Simulation summary

YNi₅ [#191]
functional: GGA-PBEsol
density of states within about 0.2 eV of the Fermi level: 1.036 states/eV per atom
spin polarisation near the Fermi level: -21.63 %
largest spin moment on one atom: 0.371 μB